DFT results

B diffusion along the Σ11 (332)[1-10] symmetric tilt grain boundary in bcc Mo / r²SCAN (remark: this method missed its lab check) / segregation energy relative to the most stable site in bulk Mo (negative = favourable): -2.37 eV